Calculated properties

Ta5V (P-3m1) | SCAN (remark: doubtful) | N(E) within ~0.2 eV of EF 1.356 states/eV per atom
TlInS (Cmcm) | HSE06 | N(E) within ~0.2 eV of EF 0.104 states/eV per atom
Ti₂CO (R3m) | HSE06 | N(E) within ~0.2 eV of EF 0.114 states/eV per atom
PtMnTe4 (P2/m) | r²SCAN+rVV10+SOC (remark: not the ground state) | N(E) within ~0.2 eV of EF 0.371 states/eV per atom | maximum spin magnetic moment on a single atom 3.781 μB | highest atom-resolved orbital moment mL in absolute value 0.028 μB
La₂GaSi₂Ge (P-6m2), using the La₂GaAl₂Ge cell parameters | HSEsol+SOC | N(E) within ~0.2 eV of EF 0.515 states/eV per atom
BaCuAlSi₂ (I-4m2), [001] axis strained uniaxially by -0.8% | r²SCAN+SOC | N(E) within ~0.2 eV of EF 0.198 states/eV per atom | strain energy per atom 0.334 meV atom⁻¹ | stress along the uniaxial loading direction (positive for tension) -0.824 GPa
NbRhIr₂ (P4/mmm) | HSE06 | N(E) within ~0.2 eV of EF 0.274 states/eV per atom | Fermi-surface average of vF 7.769 10⁵ m/s | Voigt–Reuss–Hill shear modulus 216.4 GPa | Hill-averaged Young's modulus 534.0 GPa | C11 559.8 GPa | C12 210.9 GPa
Sr2Ir2GaGe (P4mm) | HSE06 | N(E) within ~0.2 eV of EF 0.420 states/eV per atom
Mg2RuGa3 (R-3m), -1% biaxial strain in the (0001) plane | r²SCAN+D3(BJ)+SOC | N(E) within ~0.2 eV of EF 0.350 states/eV per atom | strain energy per atom 1.979 meV atom⁻¹ | average in-plane stress (tensile positive) -2.061 GPa
Zn₃Ir (I4/mmm) | r2SCAN | N(E) within ~0.2 eV of EF 0.301 states/eV per atom | Fermi-surface average of vF 6.923 10⁵ m/s | ħω_p (directional average) 5.409 eV | ωp (basal plane) 5.406 eV | ωp ∥ c 5.415 eV | ρ0λ averaged over transport directions 12.27 10⁻¹⁶ Ω m²
PtAuNi₂Si₂ (P3m1) | r2SCAN | N(E) within ~0.2 eV of EF 0.378 states/eV per atom | ħω_p (directional average) 5.564 eV | ωp (basal plane) 6.089 eV | ωp ∥ c 4.330 eV | ρ0λ averaged over transport directions 11.55 10⁻¹⁶ Ω m² | basal-plane ρλ 10.31 10⁻¹⁶ Ω m²
CaIrGe₂ (R-3m) | WC | N(E) within ~0.2 eV of EF 0.585 states/eV per atom | Fermi-surface average of vF 4.117 10⁵ m/s
Sr₂Pd (I4/mcm) | OFR2 | N(E) within ~0.2 eV of EF 0.486 states/eV per atom
In4PSb3 (P3m1) | HSE06 | N(E) within ~0.2 eV of EF 0.024 states/eV per atom
Sc₃S₂ (R-3m), [0001] axis strained uniaxially by +2.4% | r2SCAN | N(E) within ~0.2 eV of EF 0.857 states/eV per atom | ħω_p (directional average) 2.392 eV | ωp (basal plane) 2.208 eV | ωp ∥ c 2.722 eV | ρ0λ averaged over transport directions 21.89 10⁻¹⁶ Ω m² | basal-plane ρλ 24.20 10⁻¹⁶ Ω m²
HfSb₂ (I4/mmm) | MS1 | N(E) within ~0.2 eV of EF 0.403 states/eV per atom | Fermi-surface average of vF 8.673 10⁵ m/s
Ru₇Pt (P-6m2) | BLYP | N(E) within ~0.2 eV of EF 0.878 states/eV per atom
MAX-phase Nb₂GaC, +2.4% biaxial strain parallel to (11-20) | OFR2 | N(E) within ~0.2 eV of EF 0.459 states/eV per atom | strain energy per atom 16.44 meV atom⁻¹ | average in-plane stress (tensile positive) 7.976 GPa
HfCoNiSi₃ (R3m), under 6 GPa | r²SCAN+rVV10 | N(E) within ~0.2 eV of EF 0.311 states/eV per atom
CaAlSi (P4/nmm) | N12 | N(E) within ~0.2 eV of EF 0.612 states/eV per atom | Voigt–Reuss–Hill shear modulus 41.06 GPa | Hill-averaged Young's modulus 100.8 GPa | C11 106.5 GPa | C12 40.03 GPa | C13 38.47 GPa
MnCo₂Pb (Fm-3m) | r2SCAN | N(E) within ~0.2 eV of EF 0.655 states/eV per atom | Fermi-surface average of vF 3.928 10⁵ m/s | spin polarization near the Fermi level -25.79 % | maximum spin magnetic moment on a single atom 3.614 μB
WRuN (C2/m) | HSE06 | N(E) within ~0.2 eV of EF 0.423 states/eV per atom
Zr5Cd (P4/mmm) | PBEsol | N(E) within ~0.2 eV of EF 1.074 states/eV per atom | Voigt–Reuss–Hill shear modulus 35.48 GPa | Hill-averaged Young's modulus 94.77 GPa | C11 149.0 GPa | C12 53.47 GPa | C13 82.11 GPa
TaRu₂In (Fm-3m) | r2SCAN | N(E) within ~0.2 eV of EF 0.130 states/eV per atom | Voigt–Reuss–Hill shear modulus 122.5 GPa | Hill-averaged Young's modulus 314.6 GPa | C11 395.0 GPa | C12 166.7 GPa | C44 128.4 GPa